First-principles data

r2SCAN+rVV10 run on LaPuBr5 in P21/m finished: 4p orbital population per Br atom (occupied states) = 5.3, band center ε_4p − E_VBM of occupied Br states = -4.41 eV
r2SCAN meta-GGA run on Sr2IrC in I-42d finished: ⟨V_Bader⟩(Sr) = 27.9 Å3, ⟨V_Bader⟩(Ir) = 42.3 Å3, ⟨V_Bader⟩(C) = 15.1 Å3